Calculated properties

r²SCAN-D4//ωB97X-D3(BJ) gives the gas-phase proton-transfer reaction NiHCl + H2 → NiH2 + HCl (remark: the same calculation in ωB97M-V missed its lab check on transition metals' reaction enthalpies; a ground state's spin is unsure) an enthalpy of reaction at 298 K of 140.5 kJ mol⁻¹. r²SCAN molecular dynamics predicts that one impact of a neutral 50 eV Ar atom on pristine molybdenum (110) surface (incidence angle 55° from the surface normal, impact parameters 1.26 and 1.00 Å to two top-layer Mo atoms, slab at 0 K) (remark: not checked against measurements; one trajectory, not a mean) has a number of substrate bonds left broken of 0.00. HSE06 predicts that Y_Zr–Y_Zr in O4 Si1 Zr1 (I4_1/amd) (charge -1, spin 1/2, about Cs symmetry, nucleus: Zr with 8 O at 2.12 to 2.30 Å, 4.1 Å from the atom with the most spin) (remark: the isotropic part is numerically unsure by about 3 MHz; the isotropic part lacks core polarization) has a smallest-magnitude principal value of the ⁹¹Zr hyperfine tensor of 1.02 MHz, a ⁹¹Zr hyperfine interaction tensor eigenvalue of second-largest magnitude of 1.62 MHz and a largest-magnitude principal value of the ⁹¹Zr hyperfine tensor of 1.88 MHz. r²SCAN+rVV10 predicts that an isolated Sb atom adsorbed on a bare, distorted cubic TaN(100) slab (remark: this method missed its lab check on barriers; the program warned about an electronic state; the slab's magnetism may be an artefact; a soft, vacancy-free slab, unlike the real crystal) has a hopping diffusion barrier E_hop along the next-easiest direction after the easiest of 0.556 eV. HISS gives Zr_Si–V_O in alpha-quartz SiO2 (spin magnetic moments of 1 and 0 μB in charge states +1 and 0, respectively) (remark: one charge is never the lowest (negative U); this method missed its lab check) an ε(+/0) − Ev of 3.39 eV and an Ec − ε(+/0) of 5.58 eV. HSE06//r²SCAN+rVV10 gives the reaction O(surface) + 2 HF(g) → 2 F(surface) + H2O(g) on fluorinated anatase TiO2(001) with 4.7 terminal F per nm², after replacement of 3.1 O per nm² by 2 F each (surface area of 1.28 nm² per cell) (remark: not checked against measurements; a rebuilt layer, which a real surface needn't reach) a cumulative average reaction energy up to this coverage, starting from zero of -1.14 eV and an incremental reaction energy, averaged from 2.3 per nm² up to this coverage of -1.21 eV. HSE06 gives Ca on Al's site next to N on O's site in α-Al2O3 (R-3c) (charge -1, spin 1/2, about C1 symmetry, nucleus: N with 3 Al at 1.86 to 1.96 Å and 1 Ca at 2.31 Å, part of the defect and with the most spin) an integrated p spin density inside the atomic PAW sphere of 0.542 electrons. rev-vdW-DF2 predicts that the reaction H2O* + O* → 2 OH* on Si-terminated NbSi2(10-12) precovered with 13.7 O per nm² (in-plane cell area 1.53 nm²) (remark: this method missed its lab check on clean surfaces' barriers; the surface itself rearranges; the layer rearranges into a lower form than its reference; the layer rearranges into a higher form than its reference, and a lower one may exist; the layer has a lower arrangement that the search missed; may include a further rebuilding of the surface; the barrier may be too low, as DFT didn't follow the whole path) has an ETS − EIS, with the reactants adsorbed separately as the initial state of 0.04 eV. harmonic transition-state theory on r²SCAN+rVV10//rev-vdW-DF2 gives the surface reaction C5H5* → cyclo[CCHCHCHCH]* + H* on NiAl(100) (Al termination) (remark: the same calculation in rev-vdW-DF2 missed its lab check on barriers; a much lower path may exist) a log10(kf/s⁻¹) at 200 °C of -2.1, a log10(kf/s⁻¹) at 300 °C of 0.6, a log10(kf/s⁻¹) at 400 °C of 2.5 and a log10 of the reverse rate coefficient in s⁻¹ per surface site at 300 °C, for unit coverages of the reacting species of 0.2. DD-r²SCAN predicts that V_N–H_i in β-Si3N4 (3-coordinate N site, mean N–Si bond length 1.74 Å, spin-only moments 1 μB (charge -1) and 0 μB (charge -2), charge -1 in a higher-lying local minimum) (remark: one charge is never the lowest (negative U); such values missed their lab check) has an emission linewidth at 0 K for electron capture by the -1 charge state of 0.62 eV and a free-to-bound emission linewidth at 0 K (hole capture in charge state -2) of 0.61 eV. PBEsol predicts that Cl_i in the amorphous HfO2 plus amorphous SiO2 stack between TiN(001) electrodes, with an excess O areal density of 1.7 nm⁻² (2.3 Å from the electrode's outer plane at interface 1 (with the amorphous HfO2), 8.6×10¹³ per cm²) (remark: one site in one model; the defect moves or rebonds away from this site; includes a wider rearrangement of the stack; only its sign was checked against measurements) has an electron injection barrier shift (positive = EWF increase) of 0.45 eV. binary-encounter-Bethe (BEB) theory on G0W0 levels//ωB97X-D3(BJ) gives gaseous 4-ClC6H4NH2 (name: 4-chloroaniline) (remark: not checked against measurements) an electron energy at the ionization cross section maximum of 72 eV. HSE06 (partly with r²SCAN force constants) + T-matrix and Boltzmann transport gives Cl_N in c-BN (1 × 10²⁰ neutral defects per cubic centimeter) (remark: the same calculation in r2SCAN missed its lab check; from a small supercell, whose images affect the defect strongly) an average inverse phonon lifetime due to defects at 3 THz of 0.23 ns⁻¹, an average inverse phonon lifetime due to defects at 4 THz of 0.80 ns⁻¹, an average inverse phonon lifetime due to defects at 6 THz of 5.1 ns⁻¹, an average inverse phonon lifetime due to defects at 8 THz of 25 ns⁻¹, an average inverse phonon lifetime due to defects at 12 THz of 310 ns⁻¹ and an average inverse phonon lifetime due to defects at 16 THz of 200 ns⁻¹. PBEsol predicts that the ledge along [-12-10] characteristic of vicinal planes tilted towards (0001) from the (10-11) face of Co (P6_3/mmc) (monolayer-high step on the unreconstructed (20-23) vicinal surface, 10.0 Å wide terraces with closely spaced top two planes, PBEsol minimum-energy edge termination with 7-fold coordinated Co as its least coordinated atom) (remark: the same calculation in r2SCAN+rVV10 missed its lab check; depends on the convention for the terraces' area, here their perpendicular projection) has an E_step per period along the step of 258 meV and an E_step per unit length of 105.3 meV/Å. r²SCAN on HSE06 geometries predicts that N_O–Na_Mg in Mg1 O1 (Fm-3m) (q = 0, S = 1, near-C2v point group) has a sum of Mg atomic spin populations of 0.04 electrons, a sum of N atomic spin populations of 1.50 electrons, a sum of Na atomic spin populations of 0.02 electrons and a sum of O atomic spin populations of 0.44 electrons. r2SCAN predicts that a vacancy of O next to interstitial H in cubic Sc2O3 (Ia-3) (charge -1, atom: Sc with 1 H at 2.01 Å and 5 O at 2.08 to 2.23 Å, 2.0 Å from the defect) (remark: leaves out electrons in basins with no nucleus) has a Sc Bader charge q (ground state) of 1.87 e and a change in Sc Bader charge relative to the perfect crystal of -0.20 e. LAK on r²SCAN geometries gives an O atom (of a hydroxyl; neighbours Ga at 1.86 Å (which has 4 O), In at 2.11 Å (6 O); H at 1.023 Å; 1.02 Å from the defect) at interstitial H (charge +1; as a hydroxyl; nearest metals Ga at 2.3 Å, In at 2.6 Å, In at 2.7 Å, In at 2.9 Å and In at 2.9 Å) in amorphous In-Ga-Zn-O (In:Ga:Zn = 2:3:1) (remark: such values missed their lab check; a learned potential made the glass) a nuclear quadrupole coupling constant C_Q of ¹⁷O of 5.83 MHz and a quadrupolar asymmetry of 0.32. HSE06 predicts that Rh_Ta in LiNbO3-type LiTaO3 (remark: this charge state isn't settled) has a d_min(Rh–O), q = -3 of 2.04 Å, an off-center displacement of Rh (charge state -3) of 0.10 Å, a d_min(Rh–O), q = -4 of 2.20 Å and an off-center displacement of Rh (charge state -4) of 0.06 Å. a collision-limit estimate on r²SCAN-D4//PBE0-D3(BJ) gives the gas-phase reaction Sc(C5Me5)3 → Sc(C5Me5)2 + C5Me5 (remark: not checked against measurements) a log10 of the upper-bound first-order rate constant (s⁻¹) in the high-pressure limit at 200 °C of 10.1 and a log10 of the upper-bound first-order rate constant (s⁻¹) in the high-pressure limit at 300 °C of 12.3. r2SCAN gives an O atom (bonded to 2 In and 2 Zn; 2.77 Å from the defect) at an O vacancy (charge +2; the missing O was bonded to 1 In and 4 Zn; nearest metals Zn at 2.0 Å, Zn at 2.1 Å, Zn at 2.3 Å, In at 2.4 Å and Zn at 3.0 Å) in amorphous In-Zn oxide (In:Zn = 1:3) (remark: such values missed their lab check; a learned potential made the glass; includes a lasting rearrangement of the glass) a nuclear quadrupole coupling constant C_Q of ¹⁷O of 2.80 MHz and a quadrupolar asymmetry of 0.53. r²SCAN+rVV10 predicts that a near-interface Ge dangling bond backed by three Ge, GeO2 on Ge(001) (1.5 Å into the Ge from interface 2, total charge 0, reaction: Ge-H + H2O → Ge-OH + H2) (remark: one path at one site in one model; the products have a lower arrangement; not checked against measurements) has an energy of the final configuration relative to an isolated uncharged passivated centre and one H2O molecule in vacuum of -0.07 eV. HSE06 predicts that interstitial Au in wurtzite GaN (P63mc) (charge 0, spin 1/2, about C1 symmetry, nucleus: N with 3 Ga at 1.92 to 1.95 Å and 1 Au at 2.04 Å, 2.7 Å from the atom with the most spin) has a ¹⁴N isotropic hyperfine coupling constant of 32.5 MHz, a nitrogen-14 anisotropic hyperfine parameter (A∥ − a)/2 of 6.04 MHz, a ¹⁴N quadrupole coupling constant e²qQ/h of 1.53 MHz, a η_EFG of 0.43, a spin-up minus spin-down electron count in the atom's Voronoi cell of 0.118 electrons and a s-projected spin magnetization within the atom's PAW sphere of 0.012 electrons. HSE06 predicts that substitutional Zr on an Al site near the amorphous ZrO2/amorphous Al2O3 interface (at a depth of 1.0 Å in amorphous Al2O3 from interface 1, 5-fold coordinated by O) (remark: one site in one model) has a spin-only total magnetic moment of the supercell, charge state -1 of 0.00 μ_B, a nearest-neighbor distance of the Zr atom, to O, charge state -1 of 2.017 Å and a q_IAO(Zr), charge state -1 of 1.40 e. rev-vdW-DF2 predicts that the reaction Ru(dmbd)(CO)* → Ru(dmbd)* + CO* on Al/Ru-terminated RuAl(110) (dmbd: 2,3-dimethylbutadiene) has a ruthenium-carbon distance in the activated complex (bond being broken) of 2.94 Å, an imaginary frequency of the transition state (magnitude, rigid slab) of 27 cm-1, a net Bader charge of the adsorbate at the transition state of -0.49 e and an E_ZPE(TS) − E_ZPE(IS) of 0.00 eV. r²SCAN+rVV10 gives rock-salt GaN co-doped with 4.17 at.% Be and 4.17 at.% Ge (cation basis) (fully relaxed Ga44Be2Ge2N48 supercell, one special quasi-random structure) a volume per cation of 18.60 Å^3. r²SCAN+rVV10 predicts that H-adatom-decorated Cr_Mo in isolated 1L 2H-MoSe2 (remark: the same atoms are lower as another defect; a lower bound, as the guest's own compounds aren't counted; not checked against measurements) has a neutral defect formation energy under Mo-rich conditions (Cr referenced to bcc Cr, H to H2 gas) of 1.89 eV and a neutral defect formation energy under Se-rich conditions (Cr referenced to bcc Cr, H to H2 gas) of -0.15 eV. DD-PBE0 on HSE06 geometries predicts that Si on Ga's site next to Zn on Ga's site in beta-Ga2O3 (C2/m) (charge +1, spin 1/2, on the Ga site with 4 O at a mean 1.84 Å and the Ga site with 4 O at a mean 1.84 Å, about C1 symmetry, nucleus: Ga with 4 O at 1.82 to 1.87 Å, 3.25 Å from the atom with the most spin) (remark: the sign means little, as η is near 1) has a ⁶⁹Ga quadrupole coupling constant of 19.4 MHz. transition-state theory on rev-vdW-DF2//r²SCAN+rVV10 predicts that the reaction O-H* + SiH3(NiPr2) → O-SiH3* + HNiPr2 (first ligand exchange) on hydroxylated monoclinic HfO2(-111), with 2.3 terminal OH, 2.3 bridging OH and 2.3 H2O per nm² (1.31 nm² cell) (remark: r2SCAN+rVV10 missed its lab check on barriers; a higher saddle may lie on the way; the products lie above the transition state) has a log10 of the surface reaction rate constant in s⁻¹, starting from the adsorbed state, at 100 °C of 7.4, a log10 of the surface reaction rate constant in s⁻¹, starting from the adsorbed state, at 200 °C of 8.3, a log10 of the surface reaction rate constant in s⁻¹, starting from the adsorbed state, at 300 °C of 8.9 and a log10 of the surface reaction rate constant in s⁻¹, starting from the adsorbed state, at 400 °C of 9.3. optB88-vdW on rev-vdW-DF2 geometries predicts that an ordered monolayer of the phosphonic acid C4H11O3P (R-PO(OH)2 → RPO3H* + ½ H2, R = butyl) on pristine (110) facet of Cu (remark: not checked against measurements; a thicker slab binds a little more weakly; a small difference, which magnifies errors) has a grafting energy per additional molecule between grafting densities of 3.19 and 3.72 nm⁻² (negative = favourable) of -3.1 eV and a grafting energy per additional molecule between grafting densities of 3.72 and 4.46 nm⁻² (negative = favourable) of -2.7 eV. RPBE//rev-vdW-DF2 predicts that SiH2I2 adsorbed on Co/Si-terminated CoSi(100) precovered with 3.4 CO per nm² (1.17 nm² cell) (remark: the same calculation in rev-vdW-DF2 missed its lab check on clean surfaces; an adsorbed state may be short-lived) has an energy of adsorption (negative = exothermic) of -1.10 eV. a collision-limit estimate on ωB97M(2)//PBE0-D3(BJ) gives the gas-phase reaction TiPh(OMe)3 → Ti(OMe)3 + Ph (remark: not checked against measurements) a log10 of the upper-bound first-order rate constant (s⁻¹) in the high-pressure limit at 200 °C of -12.3, a log10 of the upper-bound first-order rate constant (s⁻¹) in the high-pressure limit at 300 °C of -6.7 and a log10 of the upper-bound first-order rate constant (s⁻¹) in the high-pressure limit at 400 °C of -2.8. LDA predicts that (Y, Mo) co-doped rutile TiO2 with 2 Y and 1 Mo on Ti sites in 16 formula units (lowest-energy configuration in the search, zero-stress geometry, symmetry P1, a ≤ b along the parent rutile axes) (remark: not checked against measurements; the rutile cell is partly reconstructed; the rutile cell can't hold a distortion that may lower it; undoped rutile TiO2 comes out much too soft; includes local shifts around the defects) has an average polar displacement of Ti along a of 0.022 Å, an average b-axis polar displacement of titanium atoms of 0.004 Å and an average Ti polar off-centering along c of 0.041 Å.